{"compound": "Hf in place of one Si atom 5.0 Å below the Si/Ti-terminated TiSi(210) surface", "system": "axes b < c < a", "method": "rev-vdW-DF2", "height of Hf above the clean surface's top atoms [Å]": -4.66, "displacement of Hf from the lattice site [Å]": 0.58, "distance from Hf to the nearest Ti [Å]": 2.59, "distance from Hf to the nearest Si [Å]": 2.64, "Bader charge of Hf [e]": 0.33, "largest displacement of a host atom [Å]": 0.49}
{"compound": "N-terminated (10-11) surface of epsilon-phase TaN containing one Hf-on-Ta point defect at a depth of 0.9 Å", "method": "rev-vdW-DF2", "height of Hf above the clean surface's top atoms [Å]": -0.78, "displacement of Hf from the lattice site [Å]": 0.11, "distance from Hf to the nearest N [Å]": 2.08, "distance from Hf to the nearest Ta [Å]": 2.95, "Bader charge of Hf [e]": 1.64, "largest displacement of a host atom [Å]": 0.14}